DFT results

potassium bismuth tin selenide (K₂Bi₂SnSe₆) in P3̄1m | r²SCAN+rVV10 | electron effective mass m* 0.71 m_e
barium iron niobium oxide (BaFe₂Nb₂O₉) in Fmm2 | r²SCAN+U | electron effective mass m* 4.80 m_e
BaHfSe₂S in P4/mmm | r²SCAN+rVV10 | electron effective mass m* 0.24 m_e
ceria (CeO₂) | r2SCAN | electron effective mass m* 6.40 m_e
cesium potassium magnesium fluoride (CsKMgF₄) in I4mm | r2SCAN | electron effective mass m* 0.58 m_e
magnesium cobalt iodide (Mg₂CoI₆) in P3̄1m | r²SCAN+U+rVV10 | electron effective mass m* 7.80 m_e
Ba3Sb4 in Fdd2 | r²SCAN+rVV10 | electron effective mass m* 0.44 m_e
C₁₄H₁₉NO₅ in P1 | r²SCAN+rVV10 | electron effective mass m* 46.00 m_e
C₈H₂₂Al₂F₂N₂O₈P₂ in P1̄ | r²SCAN+rVV10 | electron effective mass m* 1.10 m_e
RbSrPS₄ in P2₁/m | r²SCAN+rVV10 | electron effective mass m* 0.84 m_e
cobalt indium titanium selenide (CoInTiSe₃) in P2₁/m | r2SCAN | electron effective mass m* 1.90 m_e
silver magnesium chromium fluoride (AgMgCrF₆) in P3̄1c | r²SCAN+U | electron effective mass m* 8.00 m_e
rock-salt YN in Fm-3m | r2SCAN | electron effective mass m* 0.23 m_e
C₅H₆BiCl₄N in Cc | r²SCAN+rVV10 | electron effective mass m* 16.00 m_e
francium manganese molybdenum oxide (FrMnMo₂O₈) in C2/m | r²SCAN+U | electron effective mass m* 28.00 m_e
Sn₃W(PO₄)₆ in R3 | r2SCAN | electron effective mass m* 19.00 m_e